Simulation summary

Task: estimate the r2SCAN on r2SCAN+rVV10 geometries result for a surface Ir atom (bonded to 9 Ir, and to O of the adsorbate; 0.1 Å above the adsorbate-free surface's top heavy atom) beside intact adsorbed SiMe3(OH) on bare Ir(111) (coverage 0.98 per nm²).
Answer: ground-state QTAIM charge of Ir 0.13 e and Bader charge on Ir in the core-hole state, including the charge of the hole -0.03 e